Calculated properties

Ti$_{8}$Ru$_{3}$Pd [P4/mmm, tetragonal], neutral titanium antisite on the ruthenium site (Ti$_\text{Ru}$) (site 1 of 2), 48-atom cell by r²SCAN => density of states within about 0.4 eV of the Fermi level 0.928 states/eV per atom
MgY3Pd2CuAl2 [Amm2] by r²SCAN => density of states within about 0.4 eV of the Fermi level 0.589 states/eV per atom
YIrO5 [C2/c], S substituting for O (site 1 of 3), 1 in 20 by r²SCAN => density of states within about 0.4 eV of the Fermi level 0.562 states/eV per atom
L12 Fe3Pt [Pm-3m] by BEEF-vdW => density of states within about 0.4 eV of the Fermi level 1.109 states/eV per atom, spin polarisation near the Fermi level -44.66 %, largest spin moment on one atom 2.639 μB [lab value: ordered moment = 2.7 μB (ordered fcc, for Fe)]
LaNi6Cu6 [C2/m] by PBEsol => density of states within about 0.4 eV of the Fermi level 0.836 states/eV per atom
Nb$_{3}$AlC$_{2}$N$_{2}$ [P3m1, trigonal], neutral aluminum antisite on the niobium site (Al$_\text{Nb}$) (next to 1 C and 3 N), 32-atom cell by HSE06 => density of states within about 0.4 eV of the Fermi level 0.221 states/eV per atom
Sr$_{2}$Au$_{3}$Ga$_{4}$Sb [C222, orthorhombic], lithium atom occupying a gallium lattice site (Li$_\text{Ga}$) (site 2 of 3), 1 in 12 by r²SCAN => density of states within about 0.4 eV of the Fermi level 0.388 states/eV per atom
Heusler MnFe$_{2}$Si, lead atom occupying a manganese lattice site (Pb$_\text{Mn}$), 1 in 8 by MS-B86bl => density of states within about 0.4 eV of the Fermi level 0.577 states/eV per atom, spin polarisation near the Fermi level 75.81 %, net spin moment of the cell 21 μB, largest spin moment on one atom 2.738 μB
BaCa$_{2}$LaNi [P4/mmm, tetragonal], neutral lanthanum antisite on the barium site (La$_\text{Ba}$), 30-atom cell by vdW-DF2 => density of states within about 0.4 eV of the Fermi level 1.120 states/eV per atom
Y$_{6}$Pt$_{13}$Ga$_{4}$ [Im$\bar{3}$m, cubic], zinc atom occupying a platinum lattice site (Zn$_\text{Pt}$) (next to 6 Y), 1 in 26 by r2SCAN+rVV10 => density of states within about 0.4 eV of the Fermi level 0.388 states/eV per atom
Y6Co2Zn [Immm] by r2SCAN+SOC => density of states within about 0.4 eV of the Fermi level 0.975 states/eV per atom
ordered ScTe$_{0.5}$S$_{0.5}$ [R3m, rhombohedral] by mBEEF (remark: doubtful: the average over energy may be far from the value at the Fermi level itself, and can even change the other way) => density of states within about 0.4 eV of the Fermi level 0.390 states/eV per atom